amorphous MoO3 with 4.1 OH per nm² (a model of molybdenum's native oxide), reaction [C2H3O2]* + MoO2Cl2 → Cl* + [C2H3O2]MoO2Cl* at a full inhibitor layer of acetic acid (bound by AcOH + OH* → C2H3O2* + H2O; 4.1 per nm²), 1.46 nm² cell, gas at 10 Pa
functional: transition-state theory on r²SCAN+rVV10
remark: not checked against measurements; a structure isn't fully relaxed; from a constrained structure, not a true saddle; one patch of a glass that a learned potential made; the product can fall back, so it assumes a further step that takes 1 s; the reference layer relaxed to a lower form; with estimated vibrations
log10 of the net rate per site in s⁻¹, ignoring competing reactions (250 °C): -5.7
log10 of the net rate per site in s⁻¹, ignoring competing reactions (400 °C): -7.6
log10 of the net rate per site in s⁻¹, ignoring competing reactions (550 °C): -8.8

bare TiN(100), reaction [C6H5O]* + MoCl5 → Cl* + [C6H5O]MoCl4 at a full inhibitor layer of phenol (bound by phenol → C6H5O* + ½ H2; 5.6 per nm²), less one molecule per cell,, 1.78 nm² cell, gas at 10 Pa
functional: transition-state theory on rev-vdW-DF2//r²SCAN+rVV10
remark: not checked against measurements; each molecule is taken to wait as the bound ion; from a constrained structure, not a true saddle; its electronic state is in doubt; the adsorbed precursor is ionized, so this holds only at about one per cell; the top may be a constrained point on the way into the layer; with estimated vibrations
log10 of the net rate per site in s⁻¹, ignoring competing reactions (250 °C): -9.8
log10 of the net rate per site in s⁻¹, ignoring competing reactions (400 °C): -6.5
log10 of the net rate per site in s⁻¹, ignoring competing reactions (550 °C): -5.4

bare Cu(111), reaction [C4H7O2]* + Hf(NMe2)4 → NMe2* + [C4H7O2]Hf(NMe2)3* (Hf(NMe2)4 = tetrakis(dimethylamido)hafnium) at a full inhibitor layer of butanoic acid (bound by nPrCOOH → C4H7O2* + ½ H2; 6.1 per nm²), 1.48 nm² cell, gas at 10 Pa
functional: transition-state theory on r²SCAN+rVV10
remark: not checked against measurements; a surface atom is drawn up, over an unknown barrier; from a constrained structure, not a true saddle; the final products' energy is unknown; with estimated vibrations
log10 of the net rate per site in s⁻¹, ignoring competing reactions (150 °C): -43.8
log10 of the net rate per site in s⁻¹, ignoring competing reactions (250 °C): -36.5
log10 of the net rate per site in s⁻¹, ignoring competing reactions (350 °C): -31.5

non-crystalline HfO<sub>2</sub> with 6.7 surface OH groups per square nanometer, reaction [C7H5O2]* + Hf(NMe2)4 → NMe2* + [C7H5O2]Hf(NMe2)3* (Hf(NMe2)4 = tetrakis(dimethylamido)hafnium) at a full inhibitor layer of benzoic acid (bound by PhCOOH + OH* → C7H5O2* + H2O; 5.0 per nm²), 1.19 nm² supercell, gas pressure 10 Pa
functional: transition-state theory on optB88-vdW//r²SCAN+rVV10
remark: not checked against measurements; from a constrained structure, not a true saddle; one patch of a glass that a learned potential made; the final products' energy is unknown; with estimated vibrations
log10 of the net rate per site in s⁻¹, ignoring competing reactions (150 °C): -78.5
log10 of the net rate per site in s⁻¹, ignoring competing reactions (250 °C): -65.0
log10 of the net rate per site in s⁻¹, ignoring competing reactions (350 °C): -55.8